Computed values

Formula  Functional  Remark  Result
a-Ge–As–Se (15 at.% Ge, 7 at.% As and 78 at.% Se)  r²SCAN with HSE06's shift  a learned potential made the glass; this method failed a lab check: Tauc gap, between like materials  calculated Tauc optical gap 1.75 eV
a-HfScOx (Hf:Sc = 64:36)  r²SCAN with HSE06's shift  a learned potential made the glass  calculated Tauc optical gap 5.42 eV; n at 633 nm 2.090
amorphous Al54Mg46 oxide  r²SCAN with HSE06's shift  a learned potential made the glass  calculated Tauc optical gap 4.87 eV; n at 633 nm 1.664
a-SiMgOx (Si:Mg = 65:35)  r²SCAN with HSE06's shift  a learned potential made the glass  calculated Tauc optical gap 6.26 eV; n at 633 nm 1.557
amorphous As28Ge21Sb21Se30  r²SCAN with HSE06's shift  a learned potential made the glass; this method failed a lab check: Tauc gap, between like materials  calculated Tauc optical gap 0.651 eV
a-Zr-Sc-O-N (cation ratio Zr:Sc = 87:13, N/(N+O) = 0.49)  r²SCAN with HSE06's shift  a learned potential made the glass  calculated Tauc optical gap 3.13 eV; n at 633 nm 2.570
a-Ge–Sb–Te–Se (11 at.% Ge, 25 at.% Sb, 37 at.% Te and 27 at.% Se)  r²SCAN with HSE06's shift  a learned potential made the glass; this method failed a lab check: Tauc gap, between like materials  calculated Tauc optical gap 0.874 eV
a-TaTeOx (Ta:Te = 27:73)  r²SCAN with HSE06's shift  a learned potential made the glass  calculated Tauc optical gap 3.77 eV; n at 633 nm 2.172
amorphous Hf88Mg7Nb5 oxide  r²SCAN with HSE06's shift  a learned potential made the glass  calculated Tauc optical gap 4.86 eV; n at 633 nm 2.085
a-HfYLaOx (Hf:Y:La = 82:10:8)  r²SCAN with HSE06's shift  a learned potential made the glass  calculated Tauc optical gap 5.51 eV; n at 633 nm 2.075
a-TaBaLaGeOx (Ta:Ba:La:Ge = 52:19:17:12)  r²SCAN with HSE06's shift  a learned potential made the glass  calculated Tauc optical gap 5.03 eV; n at 633 nm 1.985
a-SiAlPBaOx (Si:Al:P:Ba = 39:28:28:5)  r²SCAN with HSE06's shift  a learned potential made the glass  calculated Tauc optical gap 7.16 eV; n at 633 nm 1.500
a-LaTiZrSrOx (La:Ti:Zr:Sr = 51:23:21:5)  r²SCAN with HSE06's shift  a learned potential made the glass  calculated Tauc optical gap 4.68 eV; n at 633 nm 2.118
a-Hf-Si-Al-O-N (cation ratio Hf:Si:Al = 58:30:12, N/(N+O) = 0.43)  r²SCAN with HSE06's shift  a learned potential made the glass  calculated Tauc optical gap 3.92 eV; n at 633 nm 2.173
a-Ge–As–Te–Se (21 at.% Ge, 13 at.% As, 45 at.% Te and 21 at.% Se)  r²SCAN with HSE06's shift  a learned potential made the glass; this method failed a lab check: Tauc gap, between like materials  calculated Tauc optical gap 0.815 eV
amorphous Ti64Al31Ge5 oxide  r²SCAN with HSE06's shift  a learned potential made the glass  calculated Tauc optical gap 4.14 eV; n at 633 nm 2.181
a-HfYAlLaOx (Hf:Y:Al:La = 48:20:17:15)  r²SCAN with HSE06's shift  a learned potential made the glass  calculated Tauc optical gap 5.54 eV; n at 633 nm 2.013
a-Si-Y-Al-O-N (cation ratio Si:Y:Al = 70:24:6, N/(N+O) = 0.5)  r²SCAN with HSE06's shift  a learned potential made the glass  calculated Tauc optical gap 4.65 eV; n at 633 nm 1.910
a-TaBaTiGeOx (Ta:Ba:Ti:Ge = 52:19:17:12)  r²SCAN with HSE06's shift  a learned potential made the glass  calculated Tauc optical gap 4.57 eV; n at 633 nm 2.012
amorphous Ge15Sb10Se51Te24  r²SCAN with HSE06's shift  a learned potential made the glass; this method failed a lab check: Tauc gap, between like materials  calculated Tauc optical gap 1.06 eV
a-AlBSiOx (Al:B:Si = 51:28:21)  r²SCAN with HSE06's shift  a learned potential made the glass  calculated Tauc optical gap 6.36 eV; n at 633 nm 1.559
a-SnZnSiOx (Sn:Zn:Si = 57:22:21)  r²SCAN with HSE06's shift  a learned potential made the glass  calculated Tauc optical gap 2.84 eV; n at 633 nm 1.907
a-B-Al-Si-O-N (cation ratio B:Al:Si = 47:33:20, N/(N+O) = 0.45)  r²SCAN with HSE06's shift  a learned potential made the glass  calculated Tauc optical gap 5.04 eV; n at 633 nm 1.740
amorphous Hf91Si9 oxynitride with 22% N  r²SCAN with HSE06's shift  a learned potential made the glass  calculated Tauc optical gap 4.00 eV; n at 633 nm 2.197
amorphous Ge19As15S66  r²SCAN with HSE06's shift  a learned potential made the glass; this method failed a lab check: Tauc gap, between like materials  calculated Tauc optical gap 2.56 eV
a-TaZnOx (Ta:Zn = 77:23)  r²SCAN with HSE06's shift  a learned potential made the glass  calculated Tauc optical gap 4.65 eV; n at 633 nm 2.086
a-TaBaOx (Ta:Ba = 60:40)  r²SCAN with HSE06's shift  a learned potential made the glass  calculated Tauc optical gap 5.09 eV; n at 633 nm 1.919
amorphous zirconium titanium hafnium oxide (Ti/(Zr+Ti+Hf) = 0.25, Hf/(Zr+Ti+Hf) = 0.2)  r²SCAN with HSE06's shift  a learned potential made the glass  calculated Tauc optical gap 4.37 eV; n at 633 nm 2.230
a-Ge–As–Se (23 at.% Ge, 35 at.% As and 42 at.% Se)  r²SCAN with HSE06's shift  a learned potential made the glass; this method failed a lab check: Tauc gap, between like materials  calculated Tauc optical gap 1.11 eV
a-Si-Ca-O-N (cation ratio Si:Ca = 81:19, N/(N+O) = 0.35)  r²SCAN with HSE06's shift  a learned potential made the glass  calculated Tauc optical gap 5.32 eV; n at 633 nm 1.703
a-HfZrNbAlOx (Hf:Zr:Nb:Al = 36:26:20:18)  r²SCAN with HSE06's shift  a learned potential made the glass  calculated Tauc optical gap 4.38 eV; n at 633 nm 2.116
a-SiBMgOx (Si:B:Mg = 52:37:11)  r²SCAN with HSE06's shift  a learned potential made the glass  calculated Tauc optical gap 7.45 eV; n at 633 nm 1.463